Computed values

Crystal	Symmetry	System	Method	Result
Sr3Cu2O5	Immm	-	DFT-PBEsol	average volume per atom 13.7 Å³ per atom
Y6ScAlN8	R-3m, No. 166	-	r2SCAN+D3(BJ)	calculated max. energy gap near EF 0.575 eV; calculated occupied-unoccupied gap 0.575 eV
Zn3Cd3B2P2O14	P1, No. 1	-	DFT-PBEsol	average volume per atom 12.0 Å³ per atom
Mg2CdZn3S6	Cm, No. 8	neutral S monovacancy (V_S) (next to 4 Zn), 24 atoms per supercell, pure elements as reference	PET-OMat-S+D3(BJ) (machine-learned potential)	E_form 4.04 eV